DFT results

| compound | space group | case | method | remark | CBM effective mass [m_0] |
|---|---|---|---|---|---|
| Sr3SnTi2O9 | P-3m1 | - | PBE | - | 1.05 |
| MnO6PbTi2 | #146 | - | PBEsol | doubtful | 2.42 |
| O6PbSiTi2 | #99 | - | r2SCAN | doubtful: the gap is so narrow that the bands may be inverted | 1.75 |
| ordered Mg0.5Cd0.5Te0.75Se0.25 | #5 | -1% biaxial strain in the (001) plane | PW91 | - | 0.14 |